ScBr3 (R-3); r²SCAN+D3(BJ); lattice parameter a 6.668 Å; lattice parameter c 18.82 Å; crystallographic density D$_{x}$ 3.914 g cm⁻³; average nearest-neighbour interatomic distance 2.646 Å; mean separation ⟨d⟩ between bromine and its 2 closest neighbors 2.646 Å; vs experiment: a = 6.656, c = 18.803 Å (BiI3 type), density = 3.93 g/cm³
Nb$_{3}$BeTa$_{2}$ (R$\bar{3}$m, No. 166); DFT-PBEsol; V/N 16.5 Å^3/atom
BaOsAsO6 (P312); MACE-MPA-0 (machine-learned potential) (remark: not the ground state); V/N 15.1 Å^3/atom
PtLaSi$_{3}$ (Fmm2, No. 42); DFT-HSE06; density of states within about 0.4 eV of the Fermi energy 0.230 states/eV per atom
RuPtCuAl3 (I4/mmm); PET-MAD-S 1.6 (machine-learned potential); V/N 13.4 Å^3/atom
CuAu$_{3}$ (I4/mmm, No. 139), -2.4% biaxial strain in the (100) plane; DFT-PBEsol; lowest ω$_{opt}$(Γ) (< 0 if imaginary) 89.13 cm^-1
Cu$_{3}$V (Pm$\bar{3}$m, No. 221); optB88-vdW; V/N 12.8 Å^3/atom
Al$_{2}$YScN$_{4}$ (P2/m, No. 10); PET-OMAD-S (machine-learned potential); compression modulus 197 GPa